| Compound | System | Functional | Remark | Ground-state Bader charge of Si [e] | Bader atomic charge q(Si) in the core-hole final state, hole charge counted [e] |
|---|---|---|---|---|---|
| β-Si3N4(10-10) (4.5 NH2/nm², 4.5 NH/nm²) | surface Si atom (bonded to 3 N, and to O of the adsorbate; 1.7 Å below the adsorbate-free surface's top heavy atom) beside reacted O2 (split into O (on Si) and H2NO (with NH2 from the slab, with no bond to the surface)), adsorption density 0.76 nm⁻² | r2SCAN on r2SCAN+rVV10 geometries | other products may be lower | 3.10 | 3.13 |